MgPb3S3Se(010) surface [Cm], thickness t = 6.1 Å
functional: LDA
theoretical band gap: 0.61 eV

Ta2WCo9 [P-3m1], (0001) surface, 6.2 Å film
functional: PBEsol
theoretical band gap: 0.00 eV